First-principles data

Q: What does RPBE//r²SCAN+rVV10 give for the ligand transfer F* + SiHCl(CH3)2 → Cl* + SiHF(CH3)2, which hands Cl to a top Al atom (originally bonded to 5 F) on (11-20) surface of α-AlF3 (surface area of 1.39 nm² per cell) (remark: not checked against measurements)?
A: The energy of the most strongly bound state found (relative to the separated reactants) is -0.52 eV.